Computed values

PET-OMat, harmonic, on a structure that the potential relaxed and DFT didn't predicts that the barium iridium oxide BaIr2O5 (space group Imma) has a lowest optical phonon at Γ (negative if imaginary) by a learned potential of 45 cm⁻¹, a highest phonon at Γ without the LO shift by a learned potential of 686 cm⁻¹, a lowest phonon among the waves that double the cell (negative if imaginary) by a learned potential of 44 cm⁻¹, a most imaginary phonon (negative, or 0 if there is none) by a learned potential of 0 cm⁻¹, a top of the phonon spectrum by a learned potential of 686 cm⁻¹ and a mean phonon frequency by a learned potential of 314 cm⁻¹.
PET-MAD, harmonic, on a structure that the potential relaxed and DFT didn't predicts that the magnesium silver antimonide Mg3AgSb3 (space group P3m1) has a lowest optical phonon at Γ (negative if imaginary) by a learned potential of -87 cm⁻¹, a highest phonon at Γ without the LO shift by a learned potential of 255 cm⁻¹, a lowest phonon among the waves that double the cell (negative if imaginary) by a learned potential of -87 cm⁻¹, a most imaginary phonon (negative, or 0 if there is none) by a learned potential of -87 cm⁻¹ and a top of the phonon spectrum by a learned potential of 304 cm⁻¹.
PET-MAD, harmonic, on a structure that the potential relaxed and DFT didn't gives the zinc gallium arsenide ZnGa2As2 (space group P3m1) a lowest optical phonon at Γ (negative if imaginary) by a learned potential of 6 cm⁻¹, a highest phonon at Γ without the LO shift by a learned potential of 275 cm⁻¹, a lowest phonon among the waves that double the cell (negative if imaginary) by a learned potential of -43 cm⁻¹, a most imaginary phonon (negative, or 0 if there is none) by a learned potential of -43 cm⁻¹ and a top of the phonon spectrum by a learned potential of 283 cm⁻¹.
PET-MAD, harmonic, on a structure that the potential relaxed and DFT didn't predicts that the tin bismuth fluoride Sn2BiF (space group P21/m) has a lowest optical phonon at Γ (negative if imaginary) by a learned potential of 31 cm⁻¹, a highest phonon at Γ without the LO shift by a learned potential of 213 cm⁻¹, a lowest phonon among the waves that double the cell (negative if imaginary) by a learned potential of 19 cm⁻¹, a most imaginary phonon (negative, or 0 if there is none) by a learned potential of 0 cm⁻¹, a top of the phonon spectrum by a learned potential of 357 cm⁻¹ and a mean phonon frequency by a learned potential of 124 cm⁻¹.
PET-MAD, harmonic, on a structure that the potential relaxed and DFT didn't gives Sb1 Te4 Ti1 (space group P3) a lowest optical phonon at Γ (negative if imaginary) by a learned potential of -36 cm⁻¹, a highest phonon at Γ without the LO shift by a learned potential of 276 cm⁻¹, a lowest phonon among the waves that double the cell (negative if imaginary) by a learned potential of -36 cm⁻¹, a most imaginary phonon (negative, or 0 if there is none) by a learned potential of -36 cm⁻¹ and a top of the phonon spectrum by a learned potential of 276 cm⁻¹.
PET-MAD, harmonic, on a structure that the potential relaxed and DFT didn't gives O5 Si1 Sn3 (space group C2) a lowest optical phonon at Γ (negative if imaginary) by a learned potential of 9 cm⁻¹, a highest phonon at Γ without the LO shift by a learned potential of 1156 cm⁻¹, a lowest phonon among the waves that double the cell (negative if imaginary) by a learned potential of 4 cm⁻¹, a most imaginary phonon (negative, or 0 if there is none) by a learned potential of 0 cm⁻¹, a top of the phonon spectrum by a learned potential of 1184 cm⁻¹ and a mean phonon frequency by a learned potential of 342 cm⁻¹.
PET-OMat, harmonic, on a structure that the potential relaxed and DFT didn't predicts that the nickel vanadium oxide NiV2O5 (space group C2/c) has a lowest optical phonon at Γ (negative if imaginary) by a learned potential of 155 cm⁻¹, a highest phonon at Γ without the LO shift by a learned potential of 778 cm⁻¹, a lowest phonon among the waves that double the cell (negative if imaginary) by a learned potential of 90 cm⁻¹, a most imaginary phonon (negative, or 0 if there is none) by a learned potential of 0 cm⁻¹, a top of the phonon spectrum by a learned potential of 853 cm⁻¹ and a mean phonon frequency by a learned potential of 378 cm⁻¹.
PET-OMat, harmonic, on a structure that the potential relaxed and DFT didn't predicts that KCu2Cl4F (space group P-1) has a lowest optical phonon at Γ (negative if imaginary) by a learned potential of 32 cm⁻¹, a highest phonon at Γ without the LO shift by a learned potential of 449 cm⁻¹, a lowest phonon among the waves that double the cell (negative if imaginary) by a learned potential of 13 cm⁻¹, a most imaginary phonon (negative, or 0 if there is none) by a learned potential of 0 cm⁻¹, a top of the phonon spectrum by a learned potential of 449 cm⁻¹ and a mean phonon frequency by a learned potential of 161 cm⁻¹.
PET-MAD, harmonic, on a structure that the potential relaxed and DFT didn't predicts that the zinc tungsten oxide Zn3WO6 (space group R3) has a lowest optical phonon at Γ (negative if imaginary) by a learned potential of 71 cm⁻¹, a highest phonon at Γ without the LO shift by a learned potential of 805 cm⁻¹, a lowest phonon among the waves that double the cell (negative if imaginary) by a learned potential of 56 cm⁻¹, a most imaginary phonon (negative, or 0 if there is none) by a learned potential of 0 cm⁻¹, a top of the phonon spectrum by a learned potential of 830 cm⁻¹ and a mean phonon frequency by a learned potential of 332 cm⁻¹.
PET-OMat, harmonic, on a structure that the potential relaxed and DFT didn't predicts that the cobalt zirconium tantalum nitride Co2Zr2TaN5 (space group C2/m) has a lowest optical phonon at Γ (negative if imaginary) by a learned potential of -44 cm⁻¹, a highest phonon at Γ without the LO shift by a learned potential of 673 cm⁻¹, a lowest phonon among the waves that double the cell (negative if imaginary) by a learned potential of -44 cm⁻¹, a most imaginary phonon (negative, or 0 if there is none) by a learned potential of -44 cm⁻¹ and a top of the phonon spectrum by a learned potential of 727 cm⁻¹.
PET-OMat, harmonic, on a structure that the potential relaxed and DFT didn't gives the calcium iridium oxide CaIr2O5 (space group Pnnm) a lowest optical phonon at Γ (negative if imaginary) by a learned potential of 34 cm⁻¹, a highest phonon at Γ without the LO shift by a learned potential of 712 cm⁻¹, a lowest phonon among the waves that double the cell (negative if imaginary) by a learned potential of 19 cm⁻¹, a most imaginary phonon (negative, or 0 if there is none) by a learned potential of 0 cm⁻¹, a top of the phonon spectrum by a learned potential of 718 cm⁻¹ and a mean phonon frequency by a learned potential of 375 cm⁻¹.
PET-MAD, harmonic, on a structure that the potential relaxed and DFT didn't predicts that AuZn2Bi (space group Cm) has a lowest optical phonon at Γ (negative if imaginary) by a learned potential of -6 cm⁻¹, a highest phonon at Γ without the LO shift by a learned potential of 189 cm⁻¹, a lowest phonon among the waves that double the cell (negative if imaginary) by a learned potential of -33 cm⁻¹, a most imaginary phonon (negative, or 0 if there is none) by a learned potential of -33 cm⁻¹ and a top of the phonon spectrum by a learned potential of 191 cm⁻¹.
PET-MAD, harmonic, on a structure that the potential relaxed and DFT didn't predicts that MgTa2N4 (space group Fd-3m) has a lowest optical phonon at Γ (negative if imaginary) by a learned potential of -61 cm⁻¹, a highest phonon at Γ without the LO shift by a learned potential of 752 cm⁻¹, a lowest phonon among the waves that double the cell (negative if imaginary) by a learned potential of -61 cm⁻¹, a most imaginary phonon (negative, or 0 if there is none) by a learned potential of -61 cm⁻¹ and a top of the phonon spectrum by a learned potential of 752 cm⁻¹.
PET-MAD, harmonic, on a structure that the potential relaxed and DFT didn't gives As2 C2 Ca1 (space group Pm) a lowest optical phonon at Γ (negative if imaginary) by a learned potential of 6 cm⁻¹, a highest phonon at Γ without the LO shift by a learned potential of 1470 cm⁻¹, a lowest phonon among the waves that double the cell (negative if imaginary) by a learned potential of -8 cm⁻¹ and a top of the phonon spectrum by a learned potential of 1501 cm⁻¹.
PET-MAD, harmonic, on a structure that the potential relaxed and DFT didn't gives the lanthanum yttrium titanium oxide LaYTiO5 (space group Pnma) a lowest optical phonon at Γ (negative if imaginary) by a learned potential of 65 cm⁻¹, a highest phonon at Γ without the LO shift by a learned potential of 812 cm⁻¹, a lowest phonon among the waves that double the cell (negative if imaginary) by a learned potential of 47 cm⁻¹, a most imaginary phonon (negative, or 0 if there is none) by a learned potential of 0 cm⁻¹, a top of the phonon spectrum by a learned potential of 830 cm⁻¹ and a mean phonon frequency by a learned potential of 327 cm⁻¹.
PET-MAD, harmonic, on a structure that the potential relaxed and DFT didn't gives the silver zinc tin sulfide Ag2ZnSnS3 (space group Ama2) a lowest optical phonon at Γ (negative if imaginary) by a learned potential of -39 cm⁻¹, a highest phonon at Γ without the LO shift by a learned potential of 332 cm⁻¹, a lowest phonon among the waves that double the cell (negative if imaginary) by a learned potential of -40 cm⁻¹, a most imaginary phonon (negative, or 0 if there is none) by a learned potential of -40 cm⁻¹ and a top of the phonon spectrum by a learned potential of 334 cm⁻¹.